First-principles data

* cubic AlP(110) slab, 11.7 Å thick film: PBE surface energy per unit area 0.9 J m⁻²
* ordered BaGe0.5Si0.5(010) slab [Amm2], 10.0 Å thick film: MACE-MPA-0 (machine-learned potential) surface energy per unit area 0.6 J m⁻²
* GeSiO4 [I41md], (110) surface, 8.6 Å film: PBEsol surface energy per unit area 1.1 J m⁻²
* PbSnSSe(11-20) slab [R3m], 4.3 Å thick film: PET-OMAD-S (machine-learned potential) surface energy per unit area 0.2 J m⁻²
* WN [P63mc], (10-10) surface, 5.0 Å film: PBEsol (remark: doubtful: the cells may differ in a second way, such as a distortion that only some of them made, so their differences needn't come from the stated change) surface energy per unit area 1.4 J m⁻²
* Pb3S2Se(100) slab [C2/m], 12.9 Å thick film: PBEsol (remark: doubtful: it includes the strain energy of another functional's geometry) surface energy per unit area 0.5 J m⁻²
* FeB-type TiSi(001) slab [Pnma], 12.4 Å thick film: BLYP (remark: doubtful: it includes the strain energy of another functional's geometry) surface energy per unit area 1.9 J m⁻²
* Ti3N2(0001) slab [R-3c], 4.8 Å thick film: PBEsol surface energy per unit area 3.1 J m⁻²
* ZnSiS3 [Cc], (010) surface, 11.1 Å film: MACE-MPA-0 (machine-learned potential) surface energy per unit area 0.4 J m⁻²
* NbP [I41md], (110) surface, 8.2 Å film: PBEsol surface energy per unit area 2.5 J m⁻²
* BaCdPF(100) slab [P4/nmm], 10.9 Å thick film: r²SCAN surface energy per unit area 0.7 J m⁻²
* TiNbRu4Al2 [R-3m], (10-10) surface, 5.0 Å film: PBEsol surface energy per unit area 3.0 J m⁻²
* Co3Al [Pm-3m], (111) surface, 6.1 Å film: PBEsol surface energy per unit area 2.1 J m⁻²
* body-centered cubic Mo(111) slab, 4.5 Å thick film: PBEsol surface energy per unit area 3.3 J m⁻²; vs experiment: Mo (Im-3m): mean surface energy 2.6 J/m²
* ordered Mg0.5Zn0.5O(11-20) slab [R-3m], 6.1 Å thick film: PBE surface energy per unit area 1.6 J m⁻²
* MoRuGe2 [P21], (100) surface, 9.8 Å film: PBEsol surface energy per unit area 2.3 J m⁻²
* antifluorite Na2S(110) slab, 7.0 Å thick film: PBEsol (remark: doubtful: it includes the strain energy of another functional's geometry) surface energy per unit area 0.4 J m⁻²
* ordered NbAs0.5P0.5(010) slab [Cm], 5.1 Å thick film: PBE surface energy per unit area 2.4 J m⁻²
* hexagonal MgB2(11-20) slab, 6.1 Å thick film: LDA surface energy per unit area 2.7 J m⁻²
* Ag2CuSn [Pmn21], (100) surface, 9.2 Å film: vdW-DF (remark: doubtful: it includes the strain energy of another functional's geometry) surface energy per unit area 0.5 J m⁻²
* NiPt [R-3m], (11-20) surface, 5.4 Å film: SevenNet-0 (machine-learned potential) surface energy per unit area 2.1 J m⁻²
* CaGa2C2(110) slab [P2/m], 7.7 Å thick film: PET-OMat-S (machine-learned potential) surface energy per unit area 0.3 J m⁻²
* FeAsS(001) slab [P2_1/c], 7.9 Å thick film: PW91 (remark: doubtful: it includes the strain energy of another functional's geometry) surface energy per unit area 1.2 J m⁻²
* MgZnPI(11-20) slab [P3m1], 6.4 Å thick film: PBEsol surface energy per unit area 0.4 J m⁻²
* Pt2Mo-type VNi2(110) slab, 10.3 Å thick film: PW91 (remark: doubtful: it includes the strain energy of another functional's geometry) surface energy per unit area 2.2 J m⁻²
* B1 LiCl(110) slab, 10.7 Å thick film: optB88-vdW surface energy per unit area 0.5 J m⁻²
* LiSbF2Br2(100) slab [Pmn2_1], 7.8 Å thick film: LDA (remark: doubtful: it includes the strain energy of another functional's geometry) surface energy per unit area 0.2 J m⁻²
* anti-K2NiF4-type Ca4P2O(100) slab, 11.1 Å thick film: PBEsol surface energy per unit area 1.0 J m⁻²
* ZrOSe(100) slab [P4/nmm], 3.6 Å thick film: PBE (remark: doubtful: it includes the strain energy of another functional's geometry) surface energy per unit area 0.3 J m⁻²
* CoNiGeSi3(11-20) slab [R3m], 7.7 Å thick film: PBEsol (remark: doubtful: it includes the strain energy of another functional's geometry) surface energy per unit area 1.6 J m⁻²
* Ti2Mo3(100) slab [C2/m], 12.7 Å thick film: PET-MAD-S 1.6 (machine-learned potential) surface energy per unit area 2.6 J m⁻²
* hexagonal ZnS(11-20) slab, 7.6 Å thick film: PBEsol surface energy per unit area 0.5 J m⁻²